Within TASK, a regular Si atom (as a self-trapping site) near the interface of SiO2 on Si3N4 (a-Si3N4 side, 2.4 Å from interface 1, site with 4 N nearest neighbors) (remark: one site in one model; shallow levels aren't counted) is found to have an equilibrium trap charge state with EF at Ev of a-Si3N4 of 0.00 e and a stable charge q with the Fermi energy at the amorphous Si3N4 conduction-band edge of -2 e.